Within r²SCAN+SOC, an In atom occupying a Pd lattice site (next to 2 Pd, 6 Ru and 4 Ta) in Ta₂Ru₃Pd₃ (#47) (1 in 12) is found to have an electronic density of states near the Fermi level (within about 0.4 eV) of 0.645 states/eV per atom. Within r2SCAN, Sc₃AsTe(100) (#11) (6.4 Å film) is found to have a nearest-neighbor distance averaged over all atoms of 2.755 Å, a slab thickness between the outermost nuclei of 5.151 Å and a shortest interatomic distance of 2.680 Å. Within optPBE-vdW, HfZr₃NbN₅(110) (#107) (4.5 Å film) is found to have an electronic density of states near the Fermi level (within about 0.2 eV) of 0.506 states/eV per atom. Within HISS, the (11-20) surface of BaRhTeO6 (P312) (5.2 Å film) is found to have a magnetization M of 0.11 μB/atom. Within HISS, the (10-11) surface of Ba4Zn2In (R-3m) (9.8 Å film) (remark: doubtful: it includes the strain energy of another functional's geometry) is found to have a surface energy per unit area of 0.27 J/m². YNbAsO (#129) was studied in AM05, where its electronic density of states near the Fermi level (within about 0.4 eV) equals 0.417 states/eV per atom. NiCu3 (Pmmn) was studied in MACE-MPA-0 (machine-learned potential), where its formation enthalpy equals 0.02 eV atom⁻¹. Within HLE17, MgTaRu₂(110) (#225) (4.4 Å film) is found to have an electronic density of states near the Fermi level (within about 0.2 eV) of 1.126 states/eV per atom.